Formula & Case & Functional & Shortest bond from adsorbate Ti to surface Ge [Å] & Shortest bond from adsorbate N to surface Ge [Å] & Largest change in Ti-N bond length on adsorption [Å] & Largest change in C-N bond length on adsorption [Å] & Largest change in C-H bond length on adsorption [Å] \\
\hline
Ti(NMe2)4 adsorbed on bare Ge(100), with buckled dimers (p(2×2)) & not dissociated, surface concentration 0.78E14 cm-2 & r²SCAN+rVV10 & 2.82 & 2.01 & 0.341 & 0.036 & -0.012 \\